Simulation summary

| compound | symmetry | case | functional | result |
|---|---|---|---|---|
| Ni3CuAl2 | P4/mmm | (110) surface, 4.1 Å film | LDA | density of states within about 0.2 eV of the Fermi level 0.541 states/eV per atom |
| K2NaIrH6 | Fm-3m, no. 225 | (110) slab, film thickness 5.7 Å | GGA-PBEsol | ionization energy 3.9 eV |